DFT results

AgC2LiMgO6 (space group P1, #1) by DFT-PBEsol => mass per unit volume 3.814 g cm⁻³, nearest-neighbor distance averaged over all atoms 1.519 Å, mean bond length at the Ag site for 3-fold coordination 2.304 Å, mean bond length at the Li site for 3-fold coordination 2.000 Å
In2N3Y (space group Cmcm, #63) by DFT-PBE => mass per unit volume 6.274 g cm⁻³, nearest-neighbor distance averaged over all atoms 2.209 Å, cell length a 11.61 Å, unit-cell edge length b 6.675 Å, lattice parameter c 4.928 Å, mean bond length at the In site for 5-fold coordination 2.309 Å